Mo_2/F:Si(100)-(2×1), each dimer atom singly F-capped, best structure found, including reacted configurations by PBEsol (remark: the same calculation in r2SCAN+rVV10 missed its lab check; an atom lies within the surface; it reacts with the surface, and a lower structure may well be missing) -> formation energy per atom with respect to bulk metal 2.26 eV, average binding energy per atom of the supported cluster, free-atom reference (positive = bound) 4.86 eV
cluster of 4 Ni atoms on the clean Ti termination of TiN(111), most stable structure located, not reacted with the substrate by PBEsol (remark: the same calculation in r2SCAN+rVV10 missed its lab check; the slab's magnetism may be an artefact) -> formation energy per atom with respect to bulk metal 0.01 eV, average binding energy per atom of the supported cluster, free-atom reference (positive = bound) 5.45 eV, fragmentation energy into adsorbed clusters of 2 and 2 atoms 0.56 eV